Simulation summary

According to r2SCAN+rVV10, LuSbO3 (space group R-3) has a ΔHf of -2.61 eV/atom.
At the r2SCAN+rVV10 level, AgScF6 (space group P-1) shows a ΔHf of -2.63 eV/atom.
According to r2SCAN meta-GGA, GaPH2Br2 (space group C2221) has a ΔHf of -0.54 eV/atom.
According to r2SCAN meta-GGA, Cs2AgSnCl5 (space group Ima2) has a ΔHf of -1.55 eV/atom.
According to r2SCAN+rVV10, Sn4Sb5Te3 (space group Cm) (no spin) has a ΔHf of -0.12 eV/atom.
At the r2SCAN meta-GGA level, CsHf2O3(OH)3 (space group R3) shows a ΔHf of -2.48 eV/atom.
At the r2SCAN+rVV10 level, KPb3SbTe5 (space group R3m) shows a ΔHf of -0.54 eV/atom.
At the r2SCAN+rVV10 level, ScB3C3 (space group P63/mcm) shows a ΔHf of -0.35 eV/atom.
At the r2SCAN meta-GGA level, Ru3B (space group P-6m2) shows a ΔHf of -0.09 eV/atom.
At the r2SCAN meta-GGA level, NaAl2Ge (space group P4/nmm) shows a ΔHf of -0.16 eV/atom.
According to r2SCAN meta-GGA, Li4BN2Cl (space group P4/mmm) has a ΔHf of -1.21 eV/atom.
At the r2SCAN meta-GGA level, ScHf4Ti2C (space group P-3m1) shows a ΔHf of -0.25 eV/atom.
According to DFT (PBEsol), K2BaGa9 (space group I-4m2) has a ΔHf of -0.22 eV/atom.
According to r2SCAN meta-GGA, TiP (titanium monophosphide) (space group P63/mmc) has a ΔHf of -1.27 eV/atom. In the lab, TiP (hexagonal, P63/mmc) shows a formation enthalpy of -283 kJ/mol (298 K).
At the r2SCAN meta-GGA level, K2ThO3 (space group C2/m) shows a ΔHf of -2.81 eV/atom.
According to r2SCAN meta-GGA, RaPd2Cd2 (space group I4/mmm) has a ΔHf of -0.46 eV/atom.
At the r2SCAN meta-GGA level, Tl4Al3Ge3O12I (space group P-43n) shows a ΔHf of -2.00 eV/atom.
According to r2SCAN meta-GGA, NbNiB2 (space group Pnma) has a ΔHf of -0.67 eV/atom.
According to r2SCAN+rVV10, Hf(SCN)2S (space group C2/m) has a ΔHf of -0.39 eV/atom.
At the r2SCAN meta-GGA level, KZnAlN2 (space group P3m1) shows a ΔHf of -0.60 eV/atom.
According to r2SCAN meta-GGA, BiPO4 (space group I41/amd) has a ΔHf of -2.06 eV/atom. Measurements on BiPO4 (monoclinic, P21/c) find a formation enthalpy of -1173 kJ/mol.
According to r2SCANh, HgSnP2Se6 (space group P-1) has a ΔHf of -0.26 eV/atom.
At the r2SCAN meta-GGA level, ZrNb7 (space group Im-3m) shows a ΔHf of 0.06 eV/atom.
At the r2SCAN meta-GGA level, MgPd4In2Si (space group P4/mmm) shows a ΔHf of -0.58 eV/atom.